DFT results

Nitrogen incorporated on the oxygen sublattice (NO) (site 4 of 4) in orthorhombic ZnSiO3 (Imm2, No. 44) (1 in 18) was studied in PBE0@PBE, where its theoretical gap between filled and empty levels equals 3.184 eV, its net spin moment of the cell equals 1 μB and its largest spin moment on one atom equals 0.260 μB.